First-principles data

hydroxylated anatase TiO2(001), with 4.7 terminal OH per nm², I atom (in HI2OTi; bonded to Ti; accepting an H bond from O; one of 2 alike) of the adsorbed product of the step O-TiI3* + H2O → O-TiI2(OH)* + HI (earlier: TiI4 binds at O-H and loses I as HI), coverage 0.78 per nm² by r²SCAN ΔSCF on r²SCAN+rVV10 geometries (remark: not checked against measurements; the real surface's full reconstruction is left out; the product may have lower forms) -> core-level I 3d5/2 binding-energy shift (relative to I bonded to Ti in gaseous titanium tetraiodide) -1.61 eV, initial-state part of the I 3d5/2 shift (relative to I bonded to Ti in gaseous titanium tetraiodide) -0.74 eV, final-state (screening) part of the I 3d5/2 shift (relative to I bonded to Ti in gaseous titanium tetraiodide) -0.87 eV
β-Si3N4(0001) with 6.0 × 10^14 cm⁻² NH2 and 6.0 × 10^14 cm⁻² NH, etch step (*N)2SiF2 + HF(g) + NH3(g) → (*N)SiF3 + *NH + NH3(g) (HF breaking the Si-N back bond, with NH3 as the proton's relay; once the site has reacted with 1 HF; the site also has a dative bond to *NH2), 1.50 nm^2 surface supercell by ωB97M-V//r²SCAN+rVV10 (remark: not checked against measurements; a better way to the gas may need less) -> product desorption energy 0.37 eV
a-In–Ga–Zn–O with cation ratio In:Ga:Zn = 1:4:1, Ga atom (bonded to 5 O; 3.44 Å from the defect) at an O vacancy holding one H (charge +1; as H on metal; the missing O was bonded to 1 In and 2 Ga; nearest metals Ga at 2.1 Å, In at 2.5 Å, Ga at 2.6 Å, Ga at 3.2 Å and Ga at 3.4 Å) by LAK on r²SCAN geometries (remark: such values missed their lab check; a learned potential made the glass; the sign means little, as η is near 1) -> NQCC C_Q for Ga-71 -15.3 MHz
CH3CH2O adsorbed on the MeCp-precovered Ru(0001) surface (1.9 MeCp/nm²), cell cross-section 1.59 nm^2 by rev-vdW-DF2 (remark: this method missed its lab check on clean surfaces; the clean surface's cell may differ in width) -> change in adsorbate binding energy from the clean surface (positive = weakened, negative = strengthened) 0.11 eV
amorphous SiO2 with 4.1 OH per nm², band of the Si-O stretch of OH bonded to Si (mixed with the Si-O stretch of O bonded to Ru and Si; the higher in wavenumber of 2 such; one mode per cell) at the reacting site before the step O-H* + O-Ru(EtCp)* → (O)2Ru* + EtCpH (earlier: Ru(EtCp)(dmpd) binds at O-H and loses dmpd as Hdmpd; dmpd = 2,4-dimethylpentadienyl), 1.5 nm² cell by DFT-PBEsol (remark: such values missed their lab check in r2SCAN+rVV10; one small patch, and a learned potential made the glass) -> harm. freq. 1046 cm-1
single adatom of Zn at a step of type A (square microfacet) on Ir(111) by transition-state theory on RPBE with r²SCAN+rVV10's prefactor (remark: the same calculation in r2SCAN+rVV10 missed its lab check on barriers) -> per-path rate constant for adatom hopping on the terrace at 25 °C 4.6e+10 s⁻¹, per-path rate constant for adatom hopping on the terrace at 100 °C 9.9e+10 s⁻¹
the reaction Mo((CH3)3CN)2(N(CH3)2)2(NH3)* → Mo((CH3)3CN)2(N(CH3)2)2(NH2)* + H* on Mo/N-terminated β-Mo2N(001) by rev-vdW-DF2 (remark: this method missed its lab check; the program warned about an electronic state; a much lower path may exist) -> reaction barrier measured from the adsorbed reactant 2.47 eV
Pt(MeCp)Me3 adsorbed on Si(111), with one Cl on each top Si atom, not dissociated, surface concentration 0.87E14 cm-2 by r²SCAN+rVV10 -> substrate deformation energy E_def,sub 0.00 eV, distortion energy of the adsorbate, E_dist,ads 0.01 eV, adsorbate-surface interaction energy relative to the deformed fragments -0.48 eV, nonlocal vdW term of the adsorption energy -0.37 eV
4H-SiC(0001) with a full H monolayer on the surface Si atoms, after 9.2 nm⁻² of the H have been replaced by Br, 0.98 nm^2 surface supercell by r²SCAN+rVV10 (remark: a rebuilt layer, which a real surface needn't reach; on the hexagonally stacked one of this polytype's two terraces; this method missed its lab check on level shifts) -> vacuum-referenced VBM of the slab's upper half -5.27 eV, lowest unoccupied state in the upper half of the slab, referenced to the vacuum level -4.02 eV
hydroxylated α-Al2O3(0001) surface with 15.3 bridging OH groups per nm², loss peak (mostly the O-H stretch of OH bonded to two Al; the lower in wavenumber of 2 such) in the infrared difference spectrum (after less before, reacting groups only, field normal to the surface, 20 cm-1 line width) of the step O-H* + SiPh(OMe)3 → O-SiPh(OMe)2* + MeOH, supercell cross-section 1.4 nm² by r²SCAN+rVV10 (remark: not checked against measurements; the product may have lower forms) -> integrated IR intensity of a single line as high as the loss peak, per cell 1.0 km/mol
monoclinic HfO2 (P21/c), Sn on Hf's site next to W on Hf's site, charge 0, spin 1, about C1 symmetry, nucleus: Sn with 7 O at 2.03 to 2.35 Å, part of the defect, 3.41 Å from the atom with the most spin by r²SCAN on HSE06 geometries -> net spin within the atom's Voronoi cell 0.017 electrons
a-In–Ga–Zn–O with cation ratio In:Ga:Zn = 3:2:1, O atom (bonded to 3 In and 1 Zn; 3.35 Å from the defect) at interstitial H (charge -1; as H on metal; nearest metals Zn at 1.6 Å, In at 1.9 Å, In at 2.8 Å, Ga at 3.1 Å and In at 3.4 Å) by LAK on r²SCAN geometries (remark: such values missed their lab check; a learned potential made the glass; usually not the lowest form at this charge; includes a lasting rearrangement of the glass; the sign means little, as η is near 1) -> ¹⁷O quadrupole coupling constant (C_Q) 3.61 MHz
alpha-SnO (P4/nmm), Y on Sn's site next to Y on Sn's site, charge 0, atom: O with 2 Y at 2.10 to 2.17 Å, 1 Sn at 2.31 Å and 1 O at 2.70 Å, part of the defect by PBEsol ΔSCF on r²SCAN geometries (remark: such values missed their lab check) -> ΔEB(O 1s) relative to the perfect crystal -0.68 eV
Al(CH3CH(CH2)CH3)3I adsorbed on Al/Cu-terminated θ-CuAl2(101) by optB88-vdW//rev-vdW-DF2 (remark: the same calculation in rev-vdW-DF2 missed its lab check) -> reaction energy to form it from solid aluminum and gaseous CH4, HI and H2 4.72 eV
TS2 for cleavage of the Si–O bond of the SiO2 model cluster Si(OH)2F-OSi(OH)3 by HF in water, 1 further explicit water, etchant at 1 mol/L, associative path; at this point: H transfer by ωB97M-V/SMD//B3LYP-D4 -> WBI(Si–O_leaving) 0.66, charge of the central Si in Knizia's intrinsic atomic orbital scheme 1.98 e, charge of the departing O atom in the intrinsic atomic orbital basis -1.03 e
bare wurtzite ZnO(10-10), ordered monolayer of the amine C18H39N (R-NH2 → RNH2*, R = octadecyl), 3.98 molecules per nm², 2 per cell by BEEF-vdW on rev-vdW-DF2 geometries (remark: this kind of calculation missed its lab check; such changes were mostly too negative) -> work function shift ΔΦ on coating (vacuum-level step, excluding band bending) -2.42 eV
reaction Ru(dmbd)(CO)3* → Ru(CH3C(CH2)C(CH2)CH2)(CO)3* + H* on Al-terminated RuAl(100) precovered with 4.3 C2H5 per nm², 1.61 nm² cell, dmbd: 2,3-dimethylbutadiene by r²SCAN+rVV10//rev-vdW-DF2 (remark: the same calculation in rev-vdW-DF2 missed its lab check on clean surfaces' barriers; it binds differently on the clean surface) -> coverage-induced shift of the transition-state energy from its clean-surface value, both relative to the gas phase 1.71 eV
elementary step MoCl4* → MoCl3* + Cl* on the Cl-precovered (7.4 per nm²) Si-terminated Mo3Si(110) surface, cell cross-section 1.35 nm^2 by rev-vdW-DF2 (remark: this method missed its lab check on clean surfaces' barriers; the layer rearranges into a higher form than its reference, and a lower one may exist) -> reaction barrier measured from the adsorbed reactant 0.26 eV, coverage-induced shift of the transition-state energy from its clean-surface value, both relative to the gas phase 2.75 eV
amorphous Ga-Zn oxide (Ga:Zn = 1:2), Ga atom (bonded to 4 O; 3.37 Å from the defect) at interstitial H (charge -1; as a hydroxyl; nearest metals Zn at 2.5 Å, Zn at 2.6 Å, Ga at 2.7 Å, Zn at 2.7 Å and Ga at 2.7 Å) by DFT-r2SCAN (remark: such values missed their lab check; a learned potential made the glass; metals trap two of the electrons, and in HSE06 such forms are almost never as stable as charge +1; includes a lasting rearrangement of the glass) -> NQCC C_Q for Ga-71 -10.0 MHz, EFG asymmetry parameter η 0.77
TeO2 in the amorphous state, reaction Te-O + HF → Te-F + H-O of one molecule with one Te-O bond, for one 1.89 Å Te–O bond chosen for its low-energy transition state, attacked Te coordinated by 4 O, leaving O by 2 Te, Te–O–Te angle 107° by PBE0-D3(BJ) on r²SCAN+rVV10 geometries (remark: a learned potential made the glass; the highest of 3 saddles) -> calculated HOMO–LUMO gap of the transition-state cell at Γ 4.50 eV
zinc-blende GaAs (F-43m), Si on As's site next to a vacancy of Ga, charge -1, spin 1/2, about Cs symmetry, nucleus: As with 4 Ga at 2.45 to 2.47 Å, 4.0 Å from the atom with the most spin by PBEsol on HSE06 geometries (remark: this charge is never the stable one; not a gapped ground state in this method; the isotropic part lacks core polarization; in a test radical the isotropic part was over 25% off the all-electron value) -> ⁷⁵As isotropic hyperfine coupling constant a_iso 23.7 MHz, b(⁷⁵As) (anisotropic hf term, A∥ = a + 2b) 8.74 MHz
the reaction CH2CCH2* → CH2CCH* + H* on Mo/Si-terminated tetragonal MoSi2(110) by harmonic transition-state theory on RPBE//rev-vdW-DF2 -> log10 of the forward rate constant in s⁻¹ at 200 °C 7.7, log10 of the forward rate constant in s⁻¹ at 300 °C 8.7, log10 of the forward rate constant in s⁻¹ at 400 °C 9.4, base-10 logarithm of the per-site reverse rate constant in s⁻¹ at 300 °C and unit coverages 9.2, log10 of the reaction probability per incident gas molecule at 300 °C 0.0
gas-phase abstraction Pt(CH3)3Cp + NH2 → Pt(CH2)(CH3)2Cp + NH3 by PW6B95-D3(BJ)//ωB97X-D3(BJ) (remark: the same calculation in ωB97M-V missed its lab check on transition metals' reaction enthalpies) -> ΔH_rxn at 298 K -30.3 kJ/mol
hafnon (HfSiO4), La_Hf defect, charge +1, spin 1, about C1 symmetry, nucleus: O with 1 Si at 1.60 Å, 1 Hf at 2.12 Å and 1 La at 2.44 Å, 2.41 Å from the atom with the most spin by DFT-HSE06 (remark: the defect's images may have set the spin's place) -> isotropic ¹⁷O hyperfine constant A_iso -2.76 MHz, anisotropic ¹⁷O hyperfine coupling constant b (A∥ = a + 2b) -8.18 MHz, ¹⁷O quadrupolar coupling constant CQ 3.61 MHz, EFG asymmetry parameter η 0.54, net spin within the atom's Voronoi cell 0.090 electrons, integrated s spin density inside the atomic PAW sphere 0.001 electrons
cubic InP (F-43m, #216), In_i defect, minimum-energy configuration at every charge state by DD-r²SCAN -> relaxation volume in charge state +3 with the Fermi level at the valence band maximum 33.3 Å3, relaxation volume of the defect with charge +3, electron chemical potential at the CBM 75.4 Å3, dΔE_f/dε for (001) in-plane biaxial strain (positive in tension), q = +3, εF = 0 at the VBM -134 meV/%, dE_f/dε (uniaxial stress ∥ [110], tensile ε > 0, q = +3, EF = E_VBM) -67 meV/%
hydroxylated tetragonal SrTiO3(001), SrO-terminated, with 3.3 OH bridging two Sr and 3.3 lattice OH per nm², etch step *Sr + *OH + HF(g) + HF(g) → *Sr-F + HF(g) + H2O(g) (HF turning OH into H2O, with a second HF as the proton's relay, with its F going to Sr), 1.21 nm^2 surface supercell by ωB97M-V//r²SCAN+rVV10 (remark: not checked against measurements; the surface is metastable, as it has a lower form) -> energy of reaction at the most favorable site found, from isolated reactants to desorbed products -0.79 eV
the reaction Si2Cl6* → SiCl2SiCl3* + Cl* on Ni/Si-terminated NiSi(111) precovered with 1.9 acac per nm², 1.54 nm² cell, acac: acetylacetonate by r²SCAN+rVV10//rev-vdW-DF2 (remark: the same calculation in rev-vdW-DF2 missed its lab check on clean surfaces' barriers; the clean surface's cell may differ in width) -> coverage-induced shift of the transition-state energy from its clean-surface value, both relative to the gas phase 0.28 eV
amorphous Ga-Zn oxide (Ga:Zn = 2:1), O atom (neighbours Ga at 1.83 Å (which has 4 O), Ga at 1.88 Å (4 O), Ga at 1.94 Å (3 O); 3.88 Å from the defect) at an O vacancy holding one H (charge -1; as H on metal; the missing O was bonded to 2 Ga and 2 Zn; nearest metals Ga at 1.6 Å, Ga at 2.1 Å, Zn at 2.4 Å, Zn at 3.3 Å and Zn at 3.4 Å) by r²SCAN ΔSCF (remark: not checked against measurements; a learned potential made the glass; metals trap two of the electrons; includes a lasting rearrangement of the glass; without the cell's charged background, about 0.2 eV higher per unit of positive charge) -> O 1s core-level shift (CLS) from the mean O binding energy in the pristine film -0.15 eV
gallium zinc oxide (amorphous, 1 Ga per 1 Zn), O atom (neighbours Ga at 1.84 Å (which has 4 O), Ga at 1.89 Å (4 O), Zn at 2.03 Å (4 O)), pristine structure from quench run 8, 1 eV line broadening, absolute energy scale set by the measured peak of ZnO by LAK with a full core hole on r²SCAN geometries (remark: not checked against measurements; a learned potential made the glass) -> σ_peak (O K-edge absorption, 1st of 3 peaks) 1.26 Mb, absolute height of the 2nd of 3 peaks in the oxygen K-edge absorption spectrum 1.00 Mb, photoabsorption cross-section σ at the 3rd of 3 O K-edge peaks 0.42 Mb
pristine tantalum (110) substrate, C atom (in C2H4; bonded to 2 H and C, and to 2 Ta of the surface; one of 2 alike) of the adsorbed product of the step Et* → CH2=CH2* + H* (earlier: Et is adsorbed alone), adsorbate coverage of 0.81 per nm² by r²SCAN ΔSCF on r²SCAN+rVV10 geometries (remark: not checked against measurements; the product may have lower forms) -> C 1s binding energy shift with respect to C bound to 3 H and another C in gaseous C2H6 (adsorbate-free surface's work function added) -1.76 eV, C 1s core-level shift in the initial-state approximation (referenced to C bonded to 3 H and C in gas-phase C2H6, with the pre-adsorption work function added) 2.11 eV, final-state part of ΔBE(C 1s) vs. C bonded to 3 H and C in C2H6(g) (work function Φ of the adsorbate-free surface added) -3.87 eV
second intermediate in the aqueous cleavage of the Si-Si bond of SiH3-SiH3 (a cluster model of silicon) by HF2⁻, 2 further explicit waters, etchant at 1 mol/L, associative path; at this point: with the bond broken and a new group on the center by ωB97M-V/SMD//B3LYP-D4 -> charge of the central Si in Knizia's intrinsic atomic orbital scheme 1.08 e, charge of the departing Si atom in the intrinsic atomic orbital basis -0.30 e, Wiberg bond index of the newly formed Si–F bond 0.57
indium gallium oxide (amorphous, 3 In per 1 Ga), O atom (bonded to 3 In and 1 Ga; 3.88 Å from the defect) at interstitial H (charge -1; as a hydroxyl; nearest metals Ga at 2.4 Å, In at 2.4 Å, In at 2.5 Å, In at 2.7 Å and In at 3.5 Å) by DFT-r2SCAN (remark: such values missed their lab check; a learned potential made the glass; metals trap two of the electrons, and in HSE06 such forms are almost never as stable as charge +1; includes a lasting rearrangement of the glass) -> ¹⁷O quadrupole coupling constant (C_Q) -2.73 MHz, EFG asymmetry parameter η 0.68